At the DFT (PBEsol) level, AgCu5Zn4 [P4/mmm] (remark: without LO-TO splitting) shows a highest phonon wavenumber at q = 0 (without LO–TO splitting) of 212 cm^-1.
At the DFT (PBEsol) level, a neutral N interstitial in Ag7Cu [Fm-3m] (32-atom cell) shows an average DOS within approximately ±0.4 eV of the Fermi level of 0.316 states/eV per atom.
According to HSE06 hybrid DFT, In_Al (site 2 of 2) in Hf4Nb2Al3C3 [C2/c] (1 in 6) has an average DOS within approximately ±0.4 eV of the Fermi level of 0.274 states/eV per atom.
At the r2SCAN meta-GGA level, InAl3N2P2 (11-20) [P3m1] (8.8 Å film) shows an E_vac − E_CBM of 4.07 eV.